DFT results

thermal ALD of Ni2Si on Ni-terminated δ-Ni2Si(100) (axes b < a < c) from Ni(iPr-amd)2, then Si3H8 (doses: 10 Pa for 2 s then 100 Pa for 10 s, with 5 s purges, iPr-amd: N,N'-diisopropylacetamidinate) was studied in a mean-field microkinetic model on optB88-vdW//rev-vdW-DF2 (worse than guessing on published processes) (remark: this model missed its lab check; growth from the precursor alone may be false; the model has no sink for the precursor's carbon, so any that stays limits growth; saturation is unsure, as dense layers rebuild the surface; unlimited, CVD-like growth from an endless supply of gas, off the film's composition, with solid C favoured), where its net Ni GPC at 400 °C equals 2000 atoms/nm² and its net Si GPC at 400 °C equals 4000 atoms/nm².
Within r²SCAN + SOC, antifluorite diiridium phosphide (r2SCAN structure) (remark: the lattice has imaginary phonons at 295 K in one or more functionals) is found to have a mean Fermi velocity v_F of 10.5 ×10⁵ m/s.
the gas-phase abstraction Ru(cymene)(chd) + OH → Ru(cyclo[C(CH(CH3)2)CHCHC(CH2)CHCH])(chd) + H2O (chd: 1,3-cyclohexadiene, cymene: p-cymene) was studied in ωB97X-D3(BJ), where its activation entropy ΔS‡ at 298 K and 1 bar for the doublet pathway from isolated reactants equals -160.7 J/(mol K) and its ΔE_ZPE (doublet TS minus separated reactants) equals -0.6 kJ mol⁻¹.
A Cu_Si center in 4H-silicon carbide (4H polytype, charge +1, spin 1, on the hexagonal site of Si, about C1 symmetry, nucleus: Cu with 4 C at 2.00 to 2.02 Å, part of the defect, 2.01 Å from the atom with the most spin) was studied in r²SCAN on HSE06 geometries (remark: transition-metal guests' couplings missed their lab check; much of the isotropic part may be the PAW potential's error; the orbital term is left out, and may be large), where its ⁶³Cu isotropic hyperfine constant equals -135 MHz.
Within RPBE//rev-vdW-DF2, SiCl3(ads) on Si-terminated t-MoSi2(112) (O precoverage = 12.1 nm⁻²) (1.24 nm² cell) (remark: the same calculation in rev-vdW-DF2 missed its lab check on clean surfaces; the surface itself rearranges; the layer rearranges into a lower form than its reference; may include a further rebuilding of the surface) is found to have a ΔE_f (vs. HCl(g), SiH4(g), H2(g)) of -1.77 eV.
Within PBEsol, SrTiO3 perovskite ((001) film clamped to the lattice of LaNiO3, space group I4cm, pseudocubic axes a ≤ b) (remark: not checked against measurements; omits the quantum motion that keeps real SrTiO3 non-polar) is found to have a mean Ti polar displacement along the a axis of 0.000 Å, an average polar displacement of Ti along b of 0.000 Å and an average Ti polar off-centering along c of 0.129 Å.
Within r²SCAN molecular dynamics, one impact of a neutral 25 eV Cl atom on bare Cu(111) (incident along the normal, on a line that passes 0.71 Å from Cu at the top and 1.90 Å from Cu at the top, slab at 0 K, depths below the host's highest atom, negative above it) (remark: one trajectory, not a mean) is found to have a distance between the projectile and the closest atom at time 0.7 fs of 3.29 Å, a distance between the projectile and the closest atom at time 5.9 fs of 2.68 Å, a distance between the projectile and the closest atom at time 11 fs of 2.07 Å, a distance between the projectile and the closest atom at time 16.3 fs of 1.52 Å, a distance between the projectile and the closest atom at time 19.1 fs of 1.38 Å and a distance between the projectile and the closest atom at time 25.6 fs of 1.81 Å.
A surface Mg atom (bonded to 5 O, and to N of the adsorbate; 0.3 Å above the adsorbate-free surface's top heavy atom) beside the adsorbed product of the step SiMe3(NMe2) → SiMe3* + NMe2* on clean MgO(100) (coverage 0.71 per nm²) was studied in HSE06 ΔSCF on r²SCAN+rVV10 geometries (remark: its lab check passed, but had no case like this; the product may have lower forms), where its binding energy offset of the magnesium 2p3/2 photoemission peak from the substrate's own peak equals 0.07 eV.
Within a mean-field microkinetic model on RPBE//rev-vdW-DF2 (worse than guessing on published processes), AB-type thermal ALD of Ir on Ir(111) (A = IrH(CO)4, B = 1,3-cyclohexadiene) (doses: 10 Pa for 2 s then 100 Pa for 10 s, with 5 s purges, chd: 1,3-cyclohexadiene) (remark: this model missed its lab check; the model has no sink for the precursor's carbon, so any that stays limits growth; unlimited, CVD-like growth from an endless supply of gas) is found to have a net Ir GPC at 100 °C of 5.0 atoms/nm² and a net Ir GPC at 400 °C of 120000 atoms/nm².
Within HSE06-D3(BJ)//r²SCAN+rVV10, the reaction PH2* → PH* + H* (decomposition of an adsorbed fragment; the group's H moves to a surface Si atom that is two bonds from its site, and its P atom bonds to a surface Si atom that is two bonds from its site) at the two atoms of one dimer (Si-PH2 and Si-H) on Si(001)-(2×1), bare except at the reaction site (2.36 nm² cell) (remark: not checked against measurements; a bare dimer is flat rather than buckled in some state) is found to have a reaction energy to the product at the most stable site found of -0.54 eV.
a T-phase (P4mm) BaTiO3 (001) layer between two grounded Pt (001) contacts (25 cation planes thick, ending in TiO2, fcc Pt strained to fit the film, abrupt single-domain model) was studied in TASK on r²SCAN+rVV10 geometries (remark: not checked against measurements; carriers spilled into the film in r2SCAN+rVV10, so barriers and fields reflect a pinned band edge, not the interface), where its E_z in the film (+z along the out-of-plane polarization) equals -1.5 MV/cm.
Within rev-vdW-DF2, N out-diffusion at Si-terminated IrSi(011) (axes b < a < c, 1.3 N atoms/nm², from its most stable site up to 2.15 Å deep to that on the surface) (remark: not checked against measurements; a whole plane shifted sideways, so it may depend on the slab's size) is found to have an E_a (overall, without ZPE) of 0.68 eV, a ZPE correction to the activation energy of -0.05 eV and an attempt frequency at 300 °C of 1e+13 s⁻¹.
Within rev-vdW-DF2//r²SCAN+rVV10, the reaction Ru(tmm)(CO)3 → C7H5O3Ru* + H* (by C-H scission; Ru(tmm)(CO)3 = tricarbonyl(trimethylenemethane)ruthenium) at a full inhibitor layer of HCOOH (bound by HCOOH → CHO2* + ½ H2; 7.6 per nm²), less one molecule per cell, on clean (0001) facet of Ru (1.57 nm² cell) (remark: not checked against measurements; the inhibitors move aside, over an unknown barrier) is found to have a reaction energy from the separated reactants to the adsorbed products of 1.01 eV.
Within HSE06, Zn on Ga's site in zinc-blende GaSb in F-43m is found to have a nearest-neighbour distance d_NN of Zn (neighbour: Sb), charge -1 of 2.61 Å and an off-center displacement of Zn (charge state -1) of 0.03 Å.
One impact of a neutral 15 eV Ar atom on m-HfO2(-111) fluorinated to 18.3 F atoms/nm² (incident along the normal, aimed at a point 0.1 Å from the highest Hf atom, on a line that passes 0.54 Å from F 1.8 Å above the top and 0.10 Å from Hf at the top, slab at 0 K, at the moment of the greatest force on the projectile) was studied in HSE06 on r²SCAN geometries (remark: not checked against measurements; one trajectory, not a mean), where its relative potential energy (reference: substrate at rest, projectile far from the surface) equals 5.46 eV.
Interstitial N (N_i) diffusion in Rh (rhodium) in Fm-3m, no. 225 was studied in r2SCAN (remark: this method missed its lab check on diffusivities), where its migration barrier for 3D diffusion without ZPE correction equals 1.23 eV and its 3D migration energy barrier E_m with zero-point correction equals 1.23 eV.